When the point defect Zn_{Al} in La5GaAl2 (space group I4/mcm, no. 140) (1 out of 8) is calculated with HSE, the density of states within about 0.4 eV of the Fermi level is 0.830 states/eV per atom. When Sb substituting for Cu in SrCu2O3 (space group Cmmm) (1 in 12) is calculated with HSE, the density of states within about 0.4 eV of the Fermi level is 0.223 states/eV per atom. We ran HSE06+D3(BJ) on the point defect Se_{S} (site 4 of 5) in ZrMo3S5Te3 (space group P3m1, no. 156) (1 out of 20) and found that its density of states within about 0.4 eV of the Fermi level is 0.141 states/eV per atom, its spin polarisation near the Fermi level is 20.25 %, its net spin moment of the cell is 3.508 μB and its largest spin moment on one atom is 0.357 μB. When Pd substituting for Au (next to 4 Al and 9 Au) in Au7Al5 (space group C2/m) (1 in 21) is calculated with HSE, the density of states within about 0.4 eV of the Fermi level is 0.213 states/eV per atom.